Calculated properties

1. electron-impact ion-pair formation from gas-phase SiHBr3 giving SiBr3⁺ and H⁻: ωB97M-V//ωB97X-D3(BJ) (remark: not checked against measurements) thermodynamic threshold (T = 0 K) 10.53 eV
2. gas-phase dissociative electron attachment e⁻ + TiF4(NCMe) → TiF4⁻ + MeCN, NCMe: acetonitrile: B2GP-PLYP-D3(BJ)//ωB97X-D3(BJ) (remark: not checked against measurements) thermodynamic threshold (T = 0 K) -1.08 eV
3. the gas-phase ion-pair formation e⁻ + InMe2(NCO) → InMe(NCO)⁺ + CH3⁻ + e⁻: PBE0-D3(BJ)//ωB97X-D3(BJ) (remark: not checked against measurements) thermodynamic threshold (T = 0 K) 9.60 eV
4. gas-phase dissociative ionization e⁻ + GaMe2(iBu) → GaMe(iBu) + CH3⁺ + 2 e⁻: PBE0-D3(BJ)//ωB97X-D3(BJ) (remark: not checked against measurements) thermodynamic threshold (T = 0 K) 13.10 eV
5. the gas-phase ion-pair formation e⁻ + SiI(OMe) → Si(OMe)⁺ + I⁻ + e⁻: B2GP-PLYP-D3(BJ)//ωB97X-D3(BJ) (remark: not checked against measurements) thermodynamic threshold (T = 0 K) 6.38 eV
6. H⁻ production by DEA to gas-phase GeH3Cl with GeH2Cl as the neutral fragment: PBE0-D3(BJ)//ωB97X-D3(BJ) (remark: not checked against measurements) thermodynamic threshold (T = 0 K) 2.79 eV
7. the gas-phase dissociative ionization e⁻ + W(C2H4)(CO)5 → W(C2H4)(CO)4⁺ + CO + 2 e⁻: B2GP-PLYP-D3(BJ)//ωB97X-D3(BJ) (remark: not checked against measurements) thermodynamic threshold (T = 0 K) 9.60 eV
8. gas-phase dissociative ionization e⁻ + IrMe(CO)4 → IrMe(CO)3⁺ + CO + 2 e⁻: PBE0-D3(BJ)//ωB97X-D3(BJ) (remark: not checked against measurements) thermodynamic threshold (T = 0 K) 9.51 eV
9. gas-phase electron-impact dissociative ionization CF3CH2 + e⁻ → CH2⁺ + CF3 + 2e⁻, parent molecule: 2,2,2-trifluoroethyl radical: PBE0-D3(BJ)//ωB97X-D3(BJ) (remark: not checked against measurements) thermodynamic threshold (T = 0 K) 14.97 eV
10. gas-phase dissociative electron attachment e⁻ + Si(allyl)H3 → Si(allyl)H2⁻ (rearranged) + H: B2GP-PLYP-D3(BJ)//ωB97X-D3(BJ) (remark: not checked against measurements) thermodynamic threshold (T = 0 K) 2.54 eV
11. the gas-phase dissociative ionization e⁻ + SiMe2Br → SiMeBr⁺ + CH3 + 2 e⁻: r2SCAN-D4//ωB97X-D3(BJ) (remark: not checked against measurements) thermodynamic threshold (T = 0 K) 10.69 eV
12. gas-phase dissociative ionization e⁻ + ZnEt(OSiMe3) → ZnEt + OSiMe3⁺ (rearranged) + 2 e⁻: ωB97M-V//ωB97X-D3(BJ) (remark: not checked against measurements) thermodynamic threshold (T = 0 K) 10.49 eV
13. the gas-phase dissociative ionization e⁻ + GaH2(NHMe) → GaH(NHMe) + H⁺ + 2 e⁻: PBE0-D3(BJ)//ωB97X-D3(BJ) (remark: not checked against measurements) thermodynamic threshold (T = 0 K) 16.98 eV
14. gas-phase ion-pair formation e⁻ + AlF3(PMe3) → AlF3⁻ + PMe3⁺ + e⁻: B2GP-PLYP-D3(BJ)//ωB97X-D3(BJ) (remark: not checked against measurements) thermodynamic threshold (T = 0 K) 8.33 eV
15. gas-phase ion-pair formation e⁻ + Mg(NH2)(NEt2) → Mg(NEt2)⁺ (rearranged) + NH2⁻ + e⁻: B2GP-PLYP-D3(BJ)//ωB97X-D3(BJ) (remark: not checked against measurements) thermodynamic threshold (T = 0 K) 9.52 eV
16. the gas-phase dissociative electron attachment e⁻ + RuH2(CO)4 → RuH(CO)4 + H⁻: B2GP-PLYP-D3(BJ)//ωB97X-D3(BJ) (remark: not checked against measurements) thermodynamic threshold (T = 0 K) 2.49 eV